DFT results

1. a-Si$_{3}$N$_{4}$ surface bearing 4.3 NH$_{2}$ groups and 4.3 NH groups per nm², reaction [C2H2N3]* + HfCl4 → Cl* + [C2H2N3]HfCl3 at a full inhibitor layer of 1,2,4-triazole (bound by triazole + NH2* → C2H2N3* + NH3; 3.4 per nm²), cell footprint 1.16 nm²: r2SCAN+rVV10 (remark: one patch of a glass that a learned potential made; the slab has a lower form) atoms-in-molecules (AIM) charge of the reacting Si atom at the transition state 3.04 e, atoms-in-molecules (AIM) charge of the reacting N atom at the transition state -0.95 e, atoms-in-molecules (AIM) charge of the reacting Hf atom at the transition state 2.47 e, atoms-in-molecules (AIM) charge of the reacting Cl atom at the transition state -0.71 e
2. bare α-quartz SiO2(0001), closed by siloxane bridges, reaction HfCl4 → HfCl3* + Cl* (dissociative adsorption), cell cross-section 1.44 nm² parallel to the surface: r2SCAN+rVV10 (remark: the saddle may be that of another motion) Bader partial charge of the reacting silicon atom at the transition state 3.27 e, Bader partial charge of the reacting oxygen atom at the transition state -1.46 e, Bader partial charge of the reacting hafnium atom at the transition state 2.47 e, Bader partial charge of the reacting chlorine atom at the transition state -0.76 e
3. otherwise hydrogen-covered 4H-SiC(000-1), reaction SiH3Cl(g) → SiH3* + Cl* (dissociative adsorption) at two neighbouring top atoms (bare C and bare C), cell cross-section 0.98 nm² parallel to the surface: r2SCAN+rVV10 (remark: its electronic state is in doubt) Bader partial charge of the reacting silicon atom at the transition state 2.73 e, Bader partial charge of the reacting chlorine atom at the transition state -0.79 e